NiAs-type IrSb
functional: vdW-DF3-opt2
DOS near E_F (about ±0.2 eV): 0.508 states/eV per atom
Fermi velocity averaged over the Fermi surface: 7.058 10⁵ m/s

NbZrSnSe6 (R3)
functional: r2SCAN+rVV10
DOS near E_F (about ±0.2 eV): 0.287 states/eV per atom

Ti2As (I4/mmm)
functional: DFT-HSE06
remark: without LO-TO splitting
highest-frequency Γ mode without LO–TO splitting: 401 1/cm

Li2CuP (F-43m)
functional: TASK
effective mass of electrons: 0.59 mₑ